First-principles data

NbWS3Te [Pm]
functional: r2SCAN+D3(BJ)
N(E) within ~0.4 eV of E_F: 0.420 states/eV per atom

Ag3Au8Sr [Cm]
functional: optPBE-vdW
N(E) within ~0.4 eV of E_F: 0.247 states/eV per atom

BaMg2InGa [I4mm], neutral Mg vacancy, 25-atom cell
functional: DFT-PBEsol
N(E) within ~0.4 eV of E_F: 0.600 states/eV per atom

Bi4AgPd3Sr2 [P-4m2], neutral oxygen interstitial defect, 30-atom cell
functional: DFT-HSE06
N(E) within ~0.4 eV of E_F: 0.354 states/eV per atom

NiCo2ScC [P4/mmm]
functional: HSEsol
N(E) within ~0.4 eV of E_F: 0.300 states/eV per atom

WTa3S7Se [Cm], bromine incorporated on the sulfur sublattice (site 2 of 7), 1 in 21
functional: rVV10
N(E) within ~0.4 eV of E_F: 0.505 states/eV per atom

cubic TiC, silver incorporated on the titanium sublattice, 1 in 16
functional: r2SCAN+D3(BJ)
N(E) within ~0.4 eV of E_F: 0.181 states/eV per atom

AlFeGe [P42/mmc]
functional: HSE12
N(E) within ~0.4 eV of E_F: 0.330 states/eV per atom
Voigt–Reuss–Hill shear modulus: 89.13 GPa
VRH Young's modulus: 226.5 GPa
C11: 337.1 GPa
C12: 42.00 GPa
C13: 83.86 GPa

MnN [Fm-3m]
functional: DFT-r2SCAN
remark: not the ground state
N(E) within ~0.4 eV of E_F: 0.474 states/eV per atom
spin polarization near the Fermi level: 14.23 %
maximum site-projected spin moment: 3.251 Bohr magnetons
expt.: MnN (θ, tetragonally distorted rocksalt, I4/mmm): ordered moment = 3.3 μB (for Mn, 298 K, neutron powder diffraction)

HfCu2P2 [C2/m]
functional: HSE03
N(E) within ~0.4 eV of E_F: 0.100 states/eV per atom

Ti3Nb2C5 [C2/m], neutral hydrogen interstitial defect, 30-atom cell
functional: DFT (LDA)
N(E) within ~0.4 eV of E_F: 0.299 states/eV per atom

Zr2Cu2P3 [P-1], neutral Cu vacancy (6-fold site), 28-atom cell
functional: DFT-HSE06
N(E) within ~0.4 eV of E_F: 0.278 states/eV per atom

skutterudite RhP3, neutral antisite phosphorus on the rhodium sublattice, 32-atom cell
functional: DFT-HSE06
N(E) within ~0.4 eV of E_F: 0.092 states/eV per atom

CoScP [Pnma]
functional: r2SCAN-L
N(E) within ~0.4 eV of E_F: 0.698 states/eV per atom

Mn5Si3-type Ti5Si3
functional: DFT-r2SCAN
N(E) within ~0.4 eV of E_F: 0.637 states/eV per atom

TiLaO3 [P-1]
functional: HISS+SOC
N(E) within ~0.4 eV of E_F: 0.089 states/eV per atom